Calculated properties

monoclinic Rb<sub>3</sub>NpPu<sub>2</sub>S<sub>6</sub> [C2/m, No. 12] | r²SCAN+rVV10 shifted to the HSE06 gap | birefringence at 589 nm: 1.486
monoclinic Ca<sub>2</sub>HfTiO<sub>6</sub> [P2<sub>1</sub>/c, No. 14] | DFT-r2SCAN | polaron-renormalized electron effective mass: 2.5 m0 | m* (hole polaron): 5.4 m0
hexagonal AuNbSe<sub>2</sub> [P6<sub>3</sub>/mmc, No. 194], 197Au Mössbauer spectrum | DFT-r2SCAN | QS(Au): -3.75 mm/s | V<sub>zz</sub> at the Au nucleus: -35.3 ×10²¹ V/m² | EFG asymmetry (Au): 0.00
monoclinic K<sub>4</sub>Fe<sub>2</sub>O<sub>5</sub> [P2<sub>1</sub>/c, No. 14] | DFT-r2SCAN | spin-wave bandwidth: 108 meV | fastest spin-wave speed: 40 km s⁻¹
tetragonal WCoNi<sub>2</sub> [I-4m2, No. 119] | r²SCAN + spin-orbit coupling | MAE per unit volume: -5.20 MJ/m³ | magnetocrystalline anisotropy energy: -1.5 meV per magnetic atom
tetragonal Hf<sub>4</sub>FeNi [I422, No. 97] | r²SCAN + spin-orbit coupling | MAE per unit volume: 0.32 MJ/m³ | magnetocrystalline anisotropy energy: 0.22 meV per magnetic atom
trigonal Fe<sub>7</sub>GaAl<sub>4</sub> [P-3m1, No. 164] | DFT-r2SCAN | product of resistivity and electron mean free path along the least favourable axis: 15.8 ×10⁻¹⁶ Ω m² | current spin polarization: 84 %
monoclinic PtGeS<sub>3</sub> [C2/m, No. 12] | r²SCAN + spin-orbit coupling | undoped electrical conductivity over relaxation time along the best-conducting direction at 600 K: 1.7e-05 ×10¹⁸ per Ω m s | second-largest principal value of intrinsic σ/τ at 600 K: 1.4e-05 ×10¹⁸ per Ω m s
monoclinic Sm<sub>2</sub>RuGe<sub>2</sub> [C2/m, No. 12], 99Ru Mössbauer spectrum | DFT-r2SCAN | V<sub>zz</sub> at the Ru nucleus: -4.50 ×10²¹ V/m² | EFG asymmetry (Ru): 0.73
monoclinic LiCu<sub>2</sub>F<sub>4</sub> [P2<sub>1</sub>/m, No. 11] | r²SCAN shifted to the HSE06 gap | optical absorption coefficient for vertical transitions at a wavelength of 589 nm: 7.4 per μm | ideal solar cell efficiency η (thickness L = 0.5 μm, direct absorption): 15.5 %
triclinic Tl<sub>6</sub>MoBr<sub>12</sub> [P-1, No. 2] | r²SCAN+rVV10 | net spin moment: 0.00 Bohr magnetons per atom
tetragonal CuGa<sub>2</sub>AsTe<sub>2</sub> [I-4m2, No. 119] | GW (G0W0 from r²SCAN) | calculated E<sub>gap</sub>: 0.97 eV